## RbAuI₂ [P6₃/mmc]
r2SCAN meta-GGA results
εs: 4

## ilmenite-type ZnGeO3 [R-3]
RS-DDH results
computed energy gap: 5.1 eV